First-principles data

- PdCd3 intermetallic (space group Pm-3m, no. 221), Pt-on-Pd substitution, site fraction 1/8: WC (remark: doubtful: it includes the strain energy of another functional's geometry) ΔE_sub 0.19 eV
- rhombohedral BaTiO3 (space group R3m), Ta substituting for Ti, 1 in 7: GGA-PBE ΔE_sub 0.65 eV
- In2GaAlO6 (space group P-6m2), Cd substituting for Ga, 1 in 4: GGA-PBE (remark: doubtful: it includes the strain energy of another functional's geometry) ΔE_sub 3.86 eV
- Co3NiSi8 (cobalt nickel silicide) (space group Pm-3m, no. 221), In-on-Si substitution, site fraction 1/16: r²SCAN (remark: doubtful: it includes the strain energy of another functional's geometry) ΔE_sub 1.99 eV